{"formula": "wurtzite AlN", "sg": "No. 186", "case": "C substitutional on N adjacent to a Sc substitutional on Al (CN–ScAl), q = +3", "xc": "DFT-r2SCAN", "remark": "such values missed their lab check; an unsure alignment", "initial-state shift in N 1s core-electron binding energy (ΔCEBE) from its perfect-crystal value, for a single atom 2.4 Å from the defect center [eV]": 3.73, "initial-state shift in N 1s core-electron binding energy (ΔCEBE) from its perfect-crystal value, for a single atom 2.7 Å from the defect center [eV]": 1.14, "initial-state N 1s ΔBE referenced to the defect-free host (1 atom, distance to defect center 2.9 Å, algebraic minimum over 2 nonequivalent sites at that distance) [eV]": 1.03, "N 1s BE shift vs. defect-free bulk in the initial-state approximation (single atom 2.9 Å from the defect centre, higher-valued of 2 environments at this distance) [eV]": 1.38, "initial-state shift in N 1s core-electron binding energy (ΔCEBE) from its perfect-crystal value, for a single atom 3.0 Å from the defect center [eV]": 1.01, "initial-state shift in N 1s core-electron binding energy (ΔCEBE) from its perfect-crystal value, for a single atom 3.1 Å from the defect center [eV]": 1.12}